We ran r2SCAN+rVV10 on SiMe2Cl2 adsorbed on fluorinated α-Al2O3(0001), with 15.3 bridging F per nm² (non-dissociative adsorption, θ = 0.73 nm⁻²) and found that its shortest nonbonded distance from adsorbate Cl to surface Al is 3.81 Å.